First-principles data

## C16H10HgN4O2 [P-1], at p = 1.5 GPa
r²SCAN+D3(BJ) results
longest C–X distance (X = first-shell neighbor): 1.455 angstrom
change in cell volume: -7.479 %

## HfTi3CN2 [P1], -0.8% uniaxial strain along [100]
DFT-r2SCAN results
longest C–X distance (X = first-shell neighbor): 2.221 angstrom
strain averaged over the two transverse directions: 0.197 %

## C5H4N2O3Se2 [P-1]
HSE06+D3 results
longest C–X distance (X = first-shell neighbor): 1.502 angstrom

## CS2 [Cmce], at p = 0.5 GPa
HSE06+D3 results
longest C–X distance (X = first-shell neighbor): 1.542 angstrom
change in cell volume: -9.642 %